Computed values

Ni₁₁Ge₂BTe₃ (#38) by r²SCAN (remark: the magnetic order is undecided) => largest atomic magnetic moment 0.25 μB, μ_0M_s 0.05 T, modulus of the electron spin polarization P(EF) 10 %, magnetic energy difference ΔE = E_other − EFM (lowest-energy other order) -1 meV per magnetic atom